Task: estimate the rev-vdW-DF2 result for the reaction Ru(cymene)(chd)* → Ru(chd)* + cymene* on Ru(10-15) (chd: 1,3-cyclohexadiene, cymene: p-cymene) (remark: this method missed its lab check; the barrier may be far too high, as the path may not begin at the reactant's lowest pose).
Answer: activation barrier from the adsorbed reactant 1.02 eV and energy of the transition state relative to the gas-phase reactant -4.65 eV

Q: What does r2SCAN give for an In atom (bonded to 6 O; 2.89 Å from the defect) at interstitial H (charge -1; as a hydroxyl; nearest metals In at 2.8 Å, In at 2.8 Å, In at 2.9 Å, In at 3.0 Å and In at 3.1 Å) in amorphous mixed oxide of indium, gallium and zinc in the atomic proportions 2:1:1 (remark: such values missed their lab check, which had only other elements; a learned potential made the glass; it may ionize in a larger cell; metals trap two of the electrons, and in HSE06 such forms are almost never as stable as charge +1; includes a lasting rearrangement of the glass)?
A: The quadrupole coupling C_Q of ¹¹⁵In is 89 MHz and the field-gradient asymmetry η is 0.37.

Q: What does HSE06 ΔSCF on r²SCAN geometries give for a B_{Al}-V_{Al} pair in wurtzite AlN (charge -3, atom: N with 1 B at 1.50 Å and 2 Al at 1.84 to 1.85 Å, 1.5 Å from the defect) (remark: such values missed their lab check)?
A: The core-level N 1s binding-energy shift (relative to the perfect crystal) is -2.54 eV.

Task: estimate the HSE06 result for a Mg_{Zn}-V_{Zn} pair in B4 ZnO (charge +1, spin 3/2, about Cs symmetry, nucleus: O with 3 Zn at 2.00 to 2.01 Å, with the most spin, mean of 2 alike).
Answer: principal ¹⁷O hyperfine value (smallest in size) 23.5 MHz, principal ¹⁷O hyperfine value (middle in size) 23.5 MHz, principal ¹⁷O hyperfine value (largest in size) -100 MHz and core-polarization part of the isotropic ¹⁷O hyperfine coupling 35.6 MHz

Task: estimate the r²SCAN with HSE06 band edges result for a Pd_{Al} center in alpha-Al₂O₃ (at the chemical-potential limit giving the lowest formation energy, Δμ(Pd) = -0.09 eV, Δμ(Al) = -6.62 eV (elemental references)) (remark: not checked against measurements).
Answer: formation energy with Fermi level at valence band top (charge +1) -1.22 eV, formation energy with Fermi level at valence band top (charge 0) 1.99 eV, formation energy with Fermi level at valence band top (charge -1) 5.89 eV, formation energy with Fermi level at valence band top (charge -2) 11.93 eV and formation energy with Fermi level in mid gap 1.84 eV

Q: What does scalar-relativistic Hartree-Fock give for a pair of neutral Be and Rb atoms in vacuum (most stable electronic state found within the spin-unrestricted approach) (remark: unlike r2SCAN's)?
A: The net number of unpaired spins (0.9 Å apart) is 3, the net number of unpaired spins (1 Å apart) is 3 and the net number of unpaired spins (2 Å apart) is 3.

Q: What does transition-state theory on r²SCAN+rVV10 give for one Kr atom in glassy SiO₂ (bottleneck geometry for a single cell: centre to nearest atom of the empty glass 2.11 Å, ring composition 7 Si and 7 O, shortest guest–glass separation Kr···O 2.77 Å) (remark: not checked against measurements; a learned potential made the glass; uncertain by an order of magnitude or more)?
A: The log10 of the permeability in mol/(m s Pa) (that cell's, dilute gas, 200 °C) is -29.9, the log10 of the permeability in mol/(m s Pa) (that cell's, dilute gas, 400 °C) is -25.3 and the log10 of the permeability in mol/(m s Pa) (that cell's, dilute gas, 900 °C) is -20.6.

Task: estimate the HSE06 on r²SCAN geometries result for a Zn atom (bonded to 4 O; to 5 O without the defect; 2.41 Å from the defect) at an O vacancy holding one H (charge +1; as H on metal; the missing O was bonded to 1 In, 1 Ga and 2 Zn; nearest metals Ga at 2.0 Å, Zn at 2.2 Å, Zn at 2.4 Å, In at 3.0 Å and Ga at 3.1 Å) in amorphous InGaZnO4 (remark: such values missed their lab check; a learned potential made the glass).
Answer: quadrupole coupling C_Q of ⁶⁷Zn 29.0 MHz